## MnP-type NiSi (001) surface (Pnma), 14.0 Å thick film
PBE results
average nearest-neighbour interatomic distance: 2.284 angstrom
slab thickness d between the centres of the outermost atoms: 12.62 angstrom
minimum interatomic distance: 2.256 angstrom

## Li3Ga2AlO6 (100) surface (C2/m), 4.3 Å thick film
LDA results
average nearest-neighbour interatomic distance: 1.825 angstrom
slab thickness d between the centres of the outermost atoms: 3.155 angstrom
minimum interatomic distance: 1.723 angstrom

## 2H-WSSe (P6_3mc), 2D form, 3L
PBE+D3(BJ) results
average nearest-neighbour interatomic distance: 2.453 angstrom
thickness between the outermost atoms: 15.77 angstrom
mean interlayer d-spacing: 6.251 angstrom

## Mo2SeTe3 (Pm), sheet, 2 layers
PBE+D3(BJ) results
average nearest-neighbour interatomic distance: 2.658 angstrom
thickness between the outermost atoms: 23.53 angstrom
mean interlayer d-spacing: 13.12 angstrom

## In6Se5S (Cm), 2D form, 1-layer slab
r2SCAN+D3(BJ) results
average nearest-neighbour interatomic distance: 2.614 angstrom
thickness between the outermost atoms: 5.382 angstrom
lattice parameter a: 3.991 angstrom
b lattice parameter: 20.72 angstrom

## ScSb3Se2Te4 (Pm), 2D form, 1-layer slab
PBE+D3(BJ) results
average nearest-neighbour interatomic distance: 2.831 angstrom
thickness between the outermost atoms: 7.060 angstrom
lattice parameter a: 4.088 angstrom
b lattice parameter: 7.187 angstrom

## InGaZnO4 (11-20) surface (R3m), 8.4 Å thick film
PBE results
average nearest-neighbour interatomic distance: 1.971 angstrom
slab thickness d between the centres of the outermost atoms: 6.928 angstrom
minimum interatomic distance: 1.870 angstrom

## Ag3Al (100) surface (Pmmn), 9.2 Å thick film
r2SCAN results
average nearest-neighbour interatomic distance: 2.819 angstrom
slab thickness d between the centres of the outermost atoms: 7.076 angstrom
minimum interatomic distance: 2.797 angstrom

## ordered GaP0.5As0.5 (11-20) surface (R3m), 5.8 Å thick film
LDA results
average nearest-neighbour interatomic distance: 2.354 angstrom
slab thickness d between the centres of the outermost atoms: 4.474 angstrom
minimum interatomic distance: 2.301 angstrom

## Mg2CdZnO4 (11-20) surface (R3m), 6.2 Å thick film
PBE results
average nearest-neighbour interatomic distance: 2.003 angstrom
slab thickness d between the centres of the outermost atoms: 5.049 angstrom
minimum interatomic distance: 1.900 angstrom

## In6As3SbP2 (10-10) surface (P31m), 6.4 Å thick film
PBEsol results
average nearest-neighbour interatomic distance: 2.574 angstrom
slab thickness d between the centres of the outermost atoms: 4.845 angstrom
minimum interatomic distance: 2.496 angstrom

## NiPdSi2 (100) surface (P2_1), 9.0 Å thick film
r2SCAN results
average nearest-neighbour interatomic distance: 2.347 angstrom
slab thickness d between the centres of the outermost atoms: 8.017 angstrom
minimum interatomic distance: 2.318 angstrom